First-principles data

crystal	space group	case	measured	functional	result
orthorhombic Zr2TiVSi4 (zirconium titanium vanadium silicide)	Pmm2	at 6 GPa	-	PBEsol	N(E) within ~0.2 eV of EF 0.501 states/eV per atom
body-centered cubic Li	-	-	shear modulus 4.22 GPa, Young's modulus 11.5 GPa (bcc), C11 13.5 GPa (bcc, 298 K), C12 11.44 GPa (bcc, single crystal, 298 K)	PBEsol+D3(BJ)	N(E) within ~0.2 eV of EF 0.472 states/eV per atom; average Fermi velocity 8.292 10⁵ m/s; shear modulus (VRH average) 4.48 GPa; Hill-averaged Young's modulus 12.26 GPa; C11 16.51 GPa; C12 15.17 GPa